Pt8InAl2 (C2/m)
functional: r²SCAN
reflectance at 450 nm: 55 %
reflectance at 550 nm: 60 %
reflectance at 633 nm: 62 %
reflectance at 650 nm: 63 %

yttrium platinum germanide (Y2Pt6Ge) (P-3m1)
functional: r²SCAN
reflectance at 450 nm: 54 %
reflectance at 550 nm: 51 %
reflectance at 633 nm: 54 %
reflectance at 650 nm: 54 %

tantalum vanadium carbide (TaV5C4) (C2/m)
functional: r²SCAN
reflectance at 450 nm: 50 %
reflectance at 550 nm: 54 %
reflectance at 633 nm: 53 %
reflectance at 650 nm: 54 %

W-Ni-Cu compound WNi6Cu (P4/mmm)
functional: r²SCAN
reflectance at 450 nm: 66 %
reflectance at 550 nm: 66 %
reflectance at 633 nm: 67 %
reflectance at 650 nm: 67 %